Within LAK on r2SCAN geometries, a Zn atom (neighbours O at 1.87, 1.98, 2.00 and 2.47 Å; nearest metal Zn at 2.87 Å; 3.32 Å from the defect) at an O vacancy (charge +2; the missing O was bonded to 3 Ga; nearest metals Ga at 2.3 Å, Ga at 2.3 Å, Ga at 2.9 Å, Ga at 3.0 Å and Zn at 3.3 Å) in amorphous oxide of Ga and Zn in the atomic ratio 5:1 (remark: such values missed their lab check; a learned potential made the glass; includes a lasting rearrangement of the glass) is found to have a zinc-67 quadrupolar coupling C_Q of 42.9 MHz and a η (EFG) of 0.61.
The magnesium–titanium complex (Mg_Hf–Ti_Hf) in o-HfO2 (Pca2_1) (charge -1, spin 1/2, about C1 symmetry, nucleus: O with 3 Hf at 2.05 to 2.15 Å, 2.76 Å from the atom with the most spin) was studied in DD-PBE0 on HSE06 geometries (remark: this charge is never the stable one; the electron may be partly the host's own), where its ¹⁷O isotropic hyperfine coupling constant equals -4.91 MHz, its A_dip(¹⁷O) (A∥ = A_iso + 2A_dip) equals -4.36 MHz, its ¹⁷O NQCC equals 2.30 MHz and its site spin magnetisation (Voronoi-cell integration) equals 0.023 electrons.
Within r2SCAN on HSE06 geometries, Co on Ti's site in anatase TiO2 (I41/amd) (charge +1, spin 1, about Cs symmetry, nucleus: O with 1 Co at 1.80 Å and 2 Ti at 2.20 to 2.40 Å, 1.8 Å from the atom with the most spin) (remark: a lower, rearranged state exists; in a test radical the isotropic part was over 25% off the all-electron value) is found to have a ¹⁷O isotropic hyperfine coupling constant of -46.4 MHz and an A_dip(¹⁷O) (A∥ = A_iso + 2A_dip) of -47.7 MHz.
Within r2SCAN meta-GGA, the zirconium–oxygen complex (Zr_Si–O_i) in alpha-quartz SiO2 (P3_221) (net spin moment: 0 μB for charge 0, 1 μB for charge -1) (remark: this method missed its lab check) is found to have an acceptor ionization energy (0/-) of 2.66 eV and a (0/-) CTL below the CBM of 3.95 eV.
Within rev-vdW-DF2 on r2SCAN+rVV10 geometries, the reaction Si-O + HBr → Si-Br + H-O of one molecule with one Si-O bond in fluorosilicate glass (SiOF) with 7% F (modelled as Si36F8O68) (lowest found in a search over such bonds) (remark: barely checked against measurements; the glass is a bond-switching model; probably about 0.2 eV too low, to judge by coupled cluster on molecules) is found to have a TS energy (relative to the isolated molecule and bare glass) of 0.88 eV.
Within r2SCAN+rVV10, antipolar orthorhombic Pbca HfO2 with an yttrium cation fraction of 6.25% and a compensating oxygen-vacancy concentration of 1.56% of O sites (epitaxial constraint: polar phase (111), biaxial strain -2%, orientation of lowest energy for this phase, 1 SQS, Hf30Y2O63) is found to have a Bader charge of Y (average) of 2.24 e, a Bader charge of Hf (average) of 2.72 e and a Bader charge of O (average) of -1.37 e.
An In atom (bonded to 5 O; 3.71 Å from the defect) at an O vacancy with one H 2.9 Å away (charge -1; as H on metal; the missing O was bonded to 2 In, 1 Ga and 1 Zn; the metals nearest to the vacant site are In at 1.4 Å, Ga at 1.7 Å, In at 2.5 Å, Zn at 2.5 Å and In at 3.6 Å) in In-Ga-Zn oxide (amorphous, 3:1:1 metal atomic ratio) was studied in r2SCAN meta-GGA (remark: such values missed their lab check, which had only other elements; a learned potential made the glass; metals trap two of the electrons, and in HSE06 such forms are almost never as stable as charge +1), where its indium-115 quadrupolar coupling C_Q equals 178 MHz and its η (EFG) equals 0.44.
The silicon–silicon complex (Si_B–Si_B) in cubic BAs (ground-state structure at each charge state q) was studied in DD-r2SCAN (remark: the pair may not be bound; not checked against measurements), where its Ω_rel for q = +2 with E_F at the valence-band maximum equals 28.4 Å^3, its relaxation volume in charge state +2 with the Fermi level at the conduction band minimum equals 26.3 Å^3, its minimum dE_f/dε over defect orientations for biaxial tensile strain in the (001) plane, q = +2, E_F at the VBM equals -399 meV/%, its largest (most positive) strain derivative of the formation energy among defect orientations, (001) biaxial tension, charge state +2, Fermi level at the valence band maximum equals -387 meV/%, its strain derivative of the defect formation energy for uniaxial stress along [110] (tensile strain positive), charge state +2, E_F at the VBM, minimum over defect orientations equals -199 meV/% and its maximum strain derivative of the defect formation energy over orientations, uniaxial tension along [110], charge state +2, Fermi level at the VBM equals -182 meV/%.
O substituting for N at the Σ13 (510)[001] symmetric tilt grain boundary in rock-salt TiN (N substitutional site, 3.3 Å off the boundary plane, 1 solute/0.91 nm²) was studied in r2SCAN meta-GGA (remark: not checked against measurements), where its segregation energy E_seg (zero: solute substituting in bulk TiN, negative: bound) equals -0.07 eV.
The carbon–vacancy complex (C_i–V_Al) in ZrAl3 (I4/mmm) (vacancy on the 4d Al site, in a hole beside the vacant site, D023 structure) was studied in RPBE (remark: not checked against measurements), where its relative formation energy of C (most stable site = 0) under extreme Al-rich conditions, at which a native defect forms at no energy cost equals 1.84 eV, its relative formation energy of C (most stable site = 0) under extreme Zr-rich conditions, at which a native defect forms at no energy cost equals 0.99 eV and its ΔE_f relative to the most stable C site (midpoint chemical potentials) equals 1.40 eV.
interstitial Si near the interface of HfO2/SiO2 on Si(001) (2.5 Å into the amorphous HfO2 from interface 2, the first interface of SiO2 with HfO2, bonded to 1 Hf + 3 O at charge +2, bonded to 1 Hf + 3 O at charge 0, Fermi level at the VBM of Si, against Si) was studied in HSE06 hybrid DFT (remark: one site in one model; not checked against measurements), where its formation energy (q = +1) equals 1.18 eV.
Within r2SCAN+rVV10//rev-vdW-DF2, the decomposition of CH3C(CH3)NC(CH2)NCH(CH2)CH2* into CH3C(CH2)NC(CH2)NCH(CH2)CH2* and H* over Ni/Si-terminated NiSi(010) (lattice constants ordered b < a < c) (remark: the same calculation in rev-vdW-DF2 missed its lab check) is found to have an E_TS − E_IS, with the adsorbed reactant as initial state of 0.66 eV.
Within r2SCAN+rVV10, the etch step *PH2 + *PH → *P + PH3(g) (PH3 forming from PH2 and a neighbouring PH; once the site has reacted with 3 HBr) on bare InP(110) (1.47 nm² cell) (remark: not checked against measurements; a better way to the gas may need less; other bonds change too; the reference surface relaxed to a lower form) is found to have a desorption energy of the volatile product of 1.12 eV.
atomic Pt on a single PtS2 sheet (1T polytype, isolated adatom) was studied in r2SCAN+rVV10 (remark: this method missed its lab check on metal adatoms), where its E_ad, free-atom reference (negative for exothermic adsorption) equals -3.241 eV.
the (112) symmetric tilt grain boundary about the [1-10] axis in θ-CuAl2, with Mo replacing Cu (1.21 solutes per nm² of boundary) was studied in PBEsol + Landauer transport (remark: the same calculation in r2SCAN missed its lab check on pure metals' clean boundaries; may include another fault beside the boundary; a lower structure may exist; may not be converged), where its ΔRA relative to the clean boundary equals 0.325 fΩ m², its areal resistance equals 0.841 fΩ m², its ⟨R⟩, average electron reflection probability equals 46.4 % and its areal Landauer conductance equals 0.5514 ×10¹⁵ S/m².
A C atom (in C10H9ClHf; bonded to 2 C and Hf, and to 2 W of the surface) of reacted HfCp2Cl2 (split into C10H9ClHf (on W), H (on W) and Cl (on W)) on clean W(110) surface (at a coverage of 0.88/nm²) was studied in PBEsol ΔSCF on r2SCAN+rVV10 geometries (remark: not checked against measurements; other products may be lower), where its core-level C 1s binding-energy shift (relative to C bonded to H, 2 C and Hf in gaseous HfCp2Cl2, after adding the adsorbate-free surface's work function) equals -1.26 eV.
The magnesium–nitrogen complex (Mg_B–N_B) in hexagonal BN (at the measured lattice, charge 0, spin 1/2, about C1 symmetry, nucleus: Mg with 4 N at 1.88 to 2.20 Å, part of the defect, 2.83 Å from the atom with the most spin) was studied in DD-PBE0 on HSE06 geometries, where its ²⁵Mg quadrupolar coupling constant C_Q equals 8.59 MHz and its site spin magnetisation (Voronoi-cell integration) equals 0.012 electrons.
Within HISS, Co on Si's site in 3C-SiC (F-43m) (net spin 1 μB at charge 0 and 2 μB at charge -1, in a metastable form at charge -1) (remark: this method missed its lab check) is found to have an acceptor ionization energy (0/-) of 1.48 eV and a (0/-) CTL below the CBM of 1.27 eV.
Within RPBE//rev-vdW-DF2, SiCl4* dissociation to SiCl3* + Cl* on the (111) face of Si-terminated NiSi2 carrying 3.5 CH3 per nm² (lateral cell area: 1.15 nm²) (remark: the saddle is mainly another motion than the bond's breaking) is found to have an E_TS − E(separately adsorbed products) of 1.88 eV, an energy of the activated complex relative to the reactant in the gas phase of 1.66 eV and a coverage-induced shift of the transition-state energy from its clean-surface value, both relative to the gas phase of 0.38 eV.
MoO2I2 adsorbed on I-precovered Mo(321) with 5.4 I atoms per nm² (lateral cell area: 1.11 nm²) was studied in r2SCAN+rVV10//rev-vdW-DF2 (remark: the same calculation in rev-vdW-DF2 missed its lab check on clean surfaces; the layer rearranges into a higher form than its reference, and a lower one may exist), where its E_ad (negative = bound) equals -4.62 eV.
The reaction Si-OH + H2S → Si-SH + H2O of one molecule with one Si-OH bond in amorphous SiO2 with one OH group per six Si atoms (Si36O75H6 model) (minimum over the sampled bonds of this type) was studied in r2SCAN on r2SCAN+rVV10 geometries (remark: the same calculation in r2SCAN+rVV10 missed its lab check on reaction energies; the glass is a bond-switching model), where its net reaction energy (zero at infinitely separated molecule and glass, byproduct evolved as free gas, exothermic negative) equals 0.65 eV.
Within r2SCAN meta-GGA, an O atom (bonded to 1 In, 1 Ga and 2 Zn; 2.81 Å from the defect) at an O vacancy with one H 2.5 Å away (charge -1; as H on metal; the missing O was bonded to 2 In, 1 Ga and 1 Zn; the metals nearest to the vacant site are In at 1.8 Å, In at 1.9 Å, In at 2.7 Å, In at 3.3 Å and Ga at 3.6 Å) in In-Ga-Zn oxide (amorphous, 5:1:3 metal atomic ratio) (remark: such values missed their lab check; a learned potential made the glass; it may ionize in a larger cell; metals trap two of the electrons, and in HSE06 such forms are almost never as stable as charge +1; the sign means little, as η is near 1) is found to have a ¹⁷O quadrupolar coupling constant C_Q of -2.24 MHz and a η (EFG) of 0.96.
Within PBE0-D3(BJ)/SMD//B3LYP-D4, the aqueous cleavage of the Si-O bond of Si(OH)2F-OSiH3 (a cluster model of SiO2) by F⁻ (2 further explicit waters, etchant at 1 mol/L, associative path) (remark: this method missed its lab check) is found to have a ΔG‡ at 25 °C (maximum rise in G from the reactants or any prior minimum) of 48.9 kJ mol⁻¹ and a log10 of the Eyring rate constant per bond (s⁻¹) at 25 °C and 1 M etchant of 4.2.
A platinum dopant on an aluminum site (Pt_Al) in ordered AlSb0.75As0.25 (P-43m) (chemically ordered alloy) was studied in r2SCAN+rVV10 with HSE06 band edges, where its ZPL for capture of a valence-band hole (initial charge state -1) equals 0.83 eV, its d_FC (hole capture, initial charge state -1) equals 0.12 eV, its mean phonon energy ħω for hole capture at q = -1 equals 24 meV, its S (Huang–Rhys, lower bound) for h⁺ capture at q = -1 equals 5.1, its classical barrier height E_b for nonradiative h⁺ capture at q = -1 equals 1.00 eV and its PL band width W(300 K) for hole capture by the -1 state equals 0.19 eV.